[DFT (r2SCAN)] tetragonal Cu2CdSiS4 in I-42m: hole mass (in the ab plane) = 1.1 m_e, hole mass (along c) = 1.2 m_e
[DFT (r2SCAN)] orthorhombic BaMgGaAl2 in Imm2: interband ε2 (3 eV) = 17, interband ε2 (5 eV) = 4.1
[DFT (r2SCAN)] hexagonal Ta6FeAs2 in P-62m: nearest neighbours (Ta–Fe) = 2.45 Å, nearest neighbours (Ta–As) = 2.70 Å
[DFT (r2SCAN)] monoclinic Y2Cr2Si2C in C2/m: elastic constant (C11) = 216 GPa, elastic constant (C12) = 50.6 GPa, elastic constant (C13) = 57.0 GPa, elastic constant (C22) = 168 GPa, elastic constant (C23) = 74.8 GPa, elastic constant (C33) = 204 GPa